formula & symmetry & system & theory & formation energy of interstitial H⁺ at the valence-band top, from H2 gas, by DD-RSH-CAM [eV] \\
\hline
Al4Sb3As & P-43m & interstitial H & the study of a defect in DD-RSH-CAM (with r2SCAN+rVV10's lattice and size correction) & 1.05 \\
As3 Li1 O8 & C2/m & H_i center & the study of a defect in DD-RSH-CAM (with r2SCAN+rVV10's lattice and size correction) & -3.23 \\
rosiaite-type strontium metaantimonate & - & H_i center & the study of a defect in DD-RSH-CAM (with r2SCAN's lattice and size correction) & -4.05 \\
Na2Sn3O7 & P-1 & interstitial H & the study of a defect in DD-RSH-CAM (with r2SCAN+rVV10's lattice and size correction) & -4.23 \\
Mg4CdO5 & C2/m & interstitial H & the study of a defect in DD-RSH-CAM (with r2SCAN's lattice and size correction) & -2.19 \\
huanzalaite (magnesium tungstate) & - & H_i center & the study of a defect in DD-RSH-CAM (with r2SCAN's lattice and size correction) & -3.71 \\
LiSbO3 & Pnna & interstitial H & the study of a defect in DD-RSH-CAM (with r2SCAN+rVV10's lattice and size correction) & -3.91 \\